Calculated properties

Task: estimate the r2SCAN shifted to the HSE06 gap + spin-orbit coupling result for orthorhombic SrBa3Te4 [Cmmm].
Answer: theoretical onset above band gap 0.42 eV, onset of direct absorption at 10 per μm 2.99 eV, direct absorption at 589 nm 0.022 per μm and efficiency of an ideal solar cell 0.5 μm thick by direct absorption 11.4 %

Q: What does r2SCAN give for Pd2AgBi [Fm-3m]?
A: The absorption of a small sphere in water (400 to 700 nm) is 14 μm²/μm³ and the absorption of a small sphere in water (700 to 1350 nm) is 8.7 μm²/μm³.

Task: estimate the r2SCAN result for cubic Tl2MgYb [Fm-3m].
Answer: electrons per atom (filled shells, Yb 5d) 2.1, band centre from the Fermi level (filled shells, Yb 5d) -3.72 eV, electrons per atom (filled shells, Yb 4f) 13.8, band centre from the Fermi level (filled shells, Yb 4f) -0.48 eV, electrons per atom (filled shells, Tl 6s) 1.4 and band centre from the Fermi level (filled shells, Tl 6s) -6.79 eV

Q: What does r2SCAN+rVV10 give for Tl2SrThCl8 [Pmmm]?
A: The volume is 29.6 Å³/atom.

Q: What does r2SCAN+rVV10 give for hexagonal BiSrNa [P-62m]?
A: The field gradient Vzz (Na) is -0.33 ×10²¹ V/m², the field gradient's asymmetry (Na) is 0.62, the quadrupole coupling size (Na) is 0.835 MHz, the highest NQR line (Na) is 0.443 MHz, the field gradient Vzz (Sr) is 4.26 ×10²¹ V/m² and the field gradient's asymmetry (Sr) is 0.11.

Q: What does HSE06 give for monoclinic KSbF5 [Cm]?
A: The theoretical least direct gap is 5.05 eV, the theoretical band gap with spin-orbit coupling is 4.71 eV and the theoretical least direct gap with spin-orbit coupling is 5.05 eV.

Task: estimate the r2SCAN+U result for triclinic Co5ZnBa6Si6O24 [P1].
Answer: electrons per atom (filled shells, Ba 5p) 5.9, band centre from the valence band top (filled shells, Ba 5p) -11.21 eV, electrons per atom (filled shells, Zn 3d) 9.9, band centre from the valence band top (filled shells, Zn 3d) -4.76 eV, electrons per atom (filled shells, Co 3d) 7.2 and band centre from the valence band top (filled shells, Co 3d) -2.44 eV

Task: estimate the r2SCAN result for tetragonal Zn4AgPd3La2 [P-4m2].
Answer: electrons per atom (filled shells, Ag 4d) 9.8, band centre from the Fermi level (filled shells, Ag 4d) -5.26 eV, electrons per atom (filled shells, Zn 3d) 10 and band centre from the Fermi level (filled shells, Zn 3d) -7.41 eV

Q: What does r2SCAN+rVV10 give for monoclinic C12H14AgF6N6Sb [C2/c]?
A: The magnetic moment is 0.00 μB/atom.

Q: What does r2SCAN+rVV10 give for orthorhombic PdCs2Sb2 [Cmcm]?
A: The electrons per atom (filled shells, Cs 5p) is 6.0, the band centre from the valence band top (filled shells, Cs 5p) is -9.32 eV, the electrons per atom (filled shells, Pd 4d) is 9.4, the band centre from the valence band top (filled shells, Pd 4d) is -2.07 eV, the electrons per atom (filled shells, Sb 5s) is 1.7 and the band centre from the valence band top (filled shells, Sb 5s) is -8.54 eV.

Task: estimate the r2SCAN result for NaV3O6(SO4)2 [R32].
Answer: electron mass (in the ab plane) 5.8 m_e and electron mass (along c) 12 m_e

Task: estimate the r2SCAN result for Ca2Pd3GaGe4 [P-4m2].
Answer: formation energy -0.63 eV/atom

Q: What does r2SCAN shifted to the HSE06 gap give for Rb3IO4 [Imm2]?
A: The refractive index at 589 nm (along a) is 1.76, the refractive index at 589 nm (along b) is 1.85 and the refractive index at 589 nm (along c) is 1.69.

Task: estimate the r2SCAN result for PbSb2O6-type SrSb2O6 [P-31m].
Answer: electron density of states mass 0.43 m_e, effective density of conduction states at 300 K 7e+18 per cm³, distance to the next conduction band 2.89 eV, hole mass 5.3 m_e, hole density of states mass 8.5 m_e and effective density of valence states at 300 K 6.2e+20 per cm³

Q: What does r2SCAN + spin-orbit coupling give for orthorhombic KPSe2S [Immm]?
A: The valence spin splitting is 0.00 meV, the valence spin splitting coefficient α is 0.00 eV Å, the conduction spin splitting is 0.00 meV and the conduction spin splitting coefficient α is 0.00 eV Å.

Q: What does r2SCAN give for Y2CuZn2 [Immm]?
A: The absorption of a small sphere in water (400 to 700 nm) is 27 μm²/μm³ and the absorption of a small sphere in water (700 to 1350 nm) is 5.1 μm²/μm³.